Computed values

second intermediate in the aqueous oxidation of the Al-As bond of Al(OH)2(H2O)-AsH2 (a cluster model of AlAs) by Br2, 3 further explicit waters, etchant at 1 mol/L, multistep oxidation; at this point: with the bond whole and no new group other than water on the metal after the oxidant has split / B3LYP-D4/C-PCM / Al(central)–As(leaving) bond length 2.688 Å
Zr2Al2O7 glass, reaction Zr-O + HCl → Zr-Cl + H-O of one molecule with one Zr-O bond, arithmetic mean across 3 typical bonds / r²SCAN+rVV10 (remark: this method missed its lab check on reaction energies; a learned potential made the glass; the search is unsure in glasses with a metal; many such bonds gave no path; at some sites the attacked bond doesn't fully break; at some sites it includes a lasting rearrangement of the glass) / reaction energy ΔE referenced to the isolated molecule and the bare glass, negative if favorable 2.03 eV
HCN* → CN* + H* on Si-terminated Mo3Si(110) with 17.7 Si/nm² preadsorbed, cell cross-section 1.35 nm^2 / harmonic transition-state theory on optB88-vdW//rev-vdW-DF2 (remark: the same calculation in rev-vdW-DF2 missed its lab check on clean surfaces' barriers; the surface itself rearranges; the layer rearranges into a lower form than its reference; the search may have missed a lower arrangement of the layer; the saddle is mainly another motion than the bond's breaking) / 300 °C reverse rate constant per site at unit coverages, log10(k/s⁻¹) 4.1
Y_i in Si-rich a-SiN:H with 13 at.% H, net charge +1, mean of the cells / DD-PBE0 on r²SCAN geometries (remark: not checked against measurements; the glass is a bond-switching model) / ΔE‡ for 10 Å migration from the lowest-energy site 3.49 eV